DFT results

clean Mo(110) surface, P atom (bonded to 4 Mo of the surface) of reacted PH3 (split into P (on Mo) and 3 × H (on Mo)), surface coverage 0.89 nm⁻² by r²SCAN+rVV10 (remark: other products may be lower) → shortest bond length P-Mo (to the surface) 2.37 Å, longest bond length P-Mo (to the surface) 2.74 Å, height above the adsorbate-free surface's top heavy atom 1.7 Å